DFT results

According to HSE03, KMoS$_2$ [P$\bar{1}$] (uniaxial strain ε = -1% along [100]) has a calculated electronic band gap of 1.32 eV.